DFT results

[HSE06] the Σ99 (557)[1-10] symmetric tilt grain boundary in diamond-cubic C (remark: not checked against measurements; a lower structure may exist): work of separation = 7.31 J/m2
[HSE06 on r2SCAN geometries] boron phosphide (No. 216), coherent (111) twin boundary, rotational twin (remark: not checked against measurements): planar fault energy = 20.8 mJ/m²
[r2SCAN+rVV10] otherwise H-covered Si(001)-2×1 with rebonded SB steps, reaction Si2H6(g) → SiH3* + SiH3* (dissociative adsorption) at two neighbouring rebonded atoms at a step's foot (bare Ge and bare Ge), 4.73 nm² cell: smaller of the two new silicon–germanium bond lengths in the product structure = 2.38 Å, product Si–Ge distance for the longer of the two bonds formed in the reaction = 2.39 Å
[ωB97X-D3(BJ)] gaseous C2HF⁻, doublet, anion of: fluoroacetylene (remark: the ion is at best metastable): zero-point vibrational energy = 0.469 eV
[optB88-vdW//rev-vdW-DF2] dissociation of adsorbed C2H2 into 2 adsorbed CH on Ir(111) (remark: not checked against measurements): reaction energy with each species adsorbed separately = -0.56 eV
[ωB97M-V with measured sublimation enthalpies and rev-vdW-DF2's formation energy of the solid] reaction Ni(iPr-dad)2(g) + 6 SiH2Cl2(g) → NiSi2(s) + iPr-dad(g) + 4 SiHCl3(g) + CH3CHCH2(g) + CH2CCH2(g) + 2 HCN(g) + 6 H2(g), iPr-dad: 1,4-diisopropyl-1,4-diazabutadiene (remark: this method missed its lab check): ΔH_298K for the reaction = 3.44 eV
[HSE06 on r2SCAN geometries] non-crystalline In–Ga–Zn oxide with [In]:[Ga]:[Zn] = 2:1:2, O atom (bonded to 1 In and 3 Zn at 1.99 to 2.24 Å), pristine, quenched model 3 (remark: such values missed their lab check; a learned potential made the glass): ¹⁷O quadrupole coupling C_Q (eQV_zz/h) = -3.78 MHz
[r2SCAN+rVV10] alpha-cristobalite SiO2 (101) surface carrying 4.9 × 10¹⁴ single silanols/cm², gain peak (mostly the O-H stretch of weakly hydrogen-bonded OH bonded to Si) in the infrared difference spectrum (after less before, reacting groups only, field normal to the surface, 20 cm-1 line width) of the step O-HfCl3* + N2H4 → O-HfCl2(NHNH2)* + HCl (earlier: HfCl4 binds at O-H and loses Cl as HCl), slab model with a cell area of 1.6 nm² (remark: not checked against measurements; the product may have lower forms): ΔIIR gained per cell (equal-height single line) = 100 km/mol
[RPBE ΔSCF on r2SCAN+rVV10 geometries] bare Cu(111), Sn atom (bonded to 3 Cu of the surface) of reacted SnI4 (split into I2Sn (on Cu) and 2 × I (on Cu)), coverage 1.14 per nm² (remark: not checked against measurements; other products may be lower): ΔBE(Sn 3d5/2) vs. Sn bonded to 4 I in gas-phase SnI4, after adding the work function Φ of the adsorbate-free surface = -3.35 eV
[LDA on r2SCAN+rVV10 geometries] free-standing HfO2 slab (parent phase: tetragonal P42/nmc, orientation: (110), cation layers: 6), indexed with a = 3.6 Å, b = 3.6 Å, c = 5.2 Å, 1 × (O → NH) per 26 Å² on each surface (remark: not checked against measurements; the film left that phase as it relaxed, and what it became depends on the search): excess energy normalised to surface area, averaged over both sides, taking the crystal and free NH3 and H2O at 0 K as zero = 2.358 J/m2, formation energy relative to bulk monoclinic P21/c and gas-phase NH3 and H2O at 0 K = 752.4 meV per cation
[DD-PBE0 on HSE06 geometries] IGZO (No. 10), Cr atom occupying a Ga lattice site (CrGa), Ga and Zn ordered in rows, charge 0, spin 3/2, about Cs symmetry, nucleus: Zn with 4 O at 1.98 to 2.01 Å, 3.35 Å from the atom with the most spin, mean of 2 alike: ⁶⁷Zn quadrupolar coupling constant CQ = -5.91 MHz, atomic spin population (Voronoi partitioning) = 0.003 electrons
[r2SCAN-D4//ωB97X-D3(BJ)] gas-phase ion-pair formation e⁻ + GaMe2(vinyl) → GaMe2⁺ + C2H3⁻ + e⁻ (remark: not checked against measurements): thermodynamic threshold energy at 0 K = 8.89 eV
[rev-vdW-DF2] CH2OH* fragmentation step giving CH2* + OH* on an Ru(0001) slab: length of the breaking C-O bond in the transition state = 2.08 Å, imaginary frequency of the transition state (magnitude, rigid slab) = 358 cm^-1, net QTAIM charge on the adsorbate in the transition state = -0.57 e, ΔE_ZPE‡ for the forward reaction = -0.12 eV
[LAK] N on O's site in a stack of amorphous Al2O3 between Mo(110) electrodes with 6.2 more O per nm², in a-Al2O3, 9.0 Å from the outermost atomic plane of the electrode at interface 1, coordinated by 3 Al, 8.9×10¹³ cm⁻² (remark: one site in one model; a lone defect's would differ; not checked against measurements): E_form (EF = electrode Fermi level, μ referenced to molecular N2 and O2) = 3.96 eV
[optB88-vdW//r2SCAN+rVV10] pristine Mo(110), reaction [C4H9O3P]H* + MoOCl4 → [C4H9O3P]MoOCl3* + HCl at a full inhibitor layer of butylphosphonic acid (bound by BuPO3H2 → PC4H10O3* + ½ H2; 5.9 per nm²), less one molecule per cell,, 1.54 nm² periodic slab model (remark: not checked against measurements; from a constrained structure, not a true saddle; its electronic state is in doubt; the adsorbed precursor is ionized, so this holds only at about one per cell; the reference layer relaxed to a lower form): energy barrier with respect to the adsorbed state = 3.44 eV
[B2GP-PLYP-D3(BJ)//ωB97X-D3(BJ)] gas-phase dissociative electron attachment e⁻ + HiPr-amd → (CH3)2CHNC(CH3)NH + iPr⁻, parent molecule: N,N'-diisopropylacetamidine (remark: not checked against measurements): thermodynamic threshold energy at 0 K = 3.78 eV
[ωB97M-V//ωB97X-D3(BJ)] gaseous TaCl⁺, cation of: tantalum monochloride: spin multiplicity of the ground state = 4
[r2SCAN+rVV10] (0001)-oriented β-Si3N4 with 6.0 NH2 and 6.0 NH surface species per nm², band of the rock of CH3 bonded to Si (the highest in wavenumber of 3 such; 2 modes per cell) at the reacting site after the step N-H* + SiMe2(NMe2)2 → N-SiMe2(NMe2)* + HNMe2, slab model with a cell area of 1.5 nm² (remark: such values missed their lab check in r2SCAN+rVV10; the product may have lower forms): position of the band's lowest-lying mode in the harmonic approximation = 842 cm^-1, upper end of the band's harmonic frequency range = 856 cm^-1
[r²SCAN] amorphous gallium-zinc oxide (2:1 Ga:Zn), H atom (neighbours Zn at 1.77 Å (which has 4 O), Ga at 1.95 Å (4 O); nearest O at 2.10 and 2.25 Å) with the most spin in its sphere at an O vacancy holding two H (charge +1; as two H on metals; the missing O was bonded to 2 Ga and 2 Zn; nearest metals Ga at 2.2 Å, Zn at 2.4 Å, Ga at 2.4 Å, Zn at 2.6 Å and Ga at 3.6 Å) (remark: a learned potential made the glass; this form is never the stable one in HSE06): site-projected s spin magnetisation (PAW sphere) = 0.222 electrons
[r2SCAN+rVV10//rev-vdW-DF2] atomic N adlayer on the Ni/Si-terminated NiSi(010) surface (b < a < c), periodic surface cell of 1.16 square nanometres (remark: not checked against measurements; the surface itself rearranges; may be too high, as it was run without spin): mean reaction energy per adsorbate for forming the adlayer from N2(g), at 8.7 nm⁻² = -0.97 eV, mean reaction energy per adsorbate for forming the adlayer from N2(g), at 10.4 nm⁻² = -0.82 eV, mean reaction energy per adsorbate for forming the adlayer from N2(g), at 12.1 nm⁻² = -0.72 eV, mean reaction energy per adsorbate for forming the adlayer from N2(g), at 13.9 nm⁻² = -0.60 eV
[r2SCAN+rVV10] a free-standing (001) film of 6 cation layers cut from polar orthorhombic (Pca21) ZrO2, polar axis c, at -3% biaxial strain, with 1 × (OH⁻ added on the positive face and H⁺ added on the negative face) per 25 Å² cell (remark: not checked against measurements; sensitive to the arrangement of H): E_vac(P+ face) − E_vac(P− face) = -0.76 eV
[a mean-field microkinetic model on optB88-vdW//rev-vdW-DF2 (worse than guessing on published processes)] thermal ALD of tungsten films on W(110) from WCl6, with O2 as the second reactant, doses: 10 Pa for 2 s then 100 Pa for 10 s, with 5 s purges (remark: this model missed its lab check; saturation is unsure, as dense layers rebuild the surface; no growth of W, with solid W17O47 favoured; that may be false, as this functional puts deposition too far uphill): net growth per cycle (GPC) of W at 100 °C = 0.00 atoms/nm², net growth per cycle (GPC) of W at 200 °C = 0.00 atoms/nm², net growth per cycle (GPC) of W at 300 °C = 0.00 atoms/nm², net growth per cycle (GPC) of W at 400 °C = 0.00 atoms/nm²
[r2SCAN+rVV10] vacancy-compensated Ba-doped ZrO2 (monoclinic, P21/c) with 3.12% Ba on cation sites and 1.56% vacancies on O sites, in-plane cell vectors of the polar phase's (111) plane scaled by +3% biaxial strain, own orientation of lowest energy, one special quasi-random Zr31BaO63 cell: cell volume normalized per cation site = 34.70 Å^3, σ∥ (mean in-plane stress, tensile positive) = 0.8 GPa
[optB88-vdW//rev-vdW-DF2] isomerization of the cyclic adsorbate cyclo[CH(O)CHCHCHCH]* to ring-opened CHCHCHCHCHO* on Co(0001) (remark: the same calculation in rev-vdW-DF2 missed its lab check): forward activation barrier from the adsorbed reactant = 0.46 eV